Dy<sub>2</sub>O<sub>2</sub>Te (I4/mmm) by r²SCAN -> V<sub>zz</sub> at the O nucleus 0.79 ×10²¹ V/m², EFG asymmetry parameter η at the O site 0.00, modulus of the oxygen nuclear quadrupole coupling e²Qq/h 0.489 MHz, highest NQR transition frequency for O 0.147 MHz, V<sub>zz</sub> at the Te nucleus -2.59 ×10²¹ V/m², EFG asymmetry parameter η at the Te site 0.00
ordered Mg<sub>0.5</sub>Zn<sub>0.5</sub>SiO<sub>3</sub> (Pbca) by r²SCAN -> V<sub>zz</sub> at the Mg nucleus -1.20 ×10²¹ V/m², EFG asymmetry parameter η at the Mg site 0.29, modulus of the magnesium nuclear quadrupole coupling e²Qq/h 5.79 MHz, highest NQR transition frequency for Mg 1.71 MHz, V<sub>zz</sub> at the Zn nucleus -9.17 ×10²¹ V/m², EFG asymmetry parameter η at the Zn site 0.24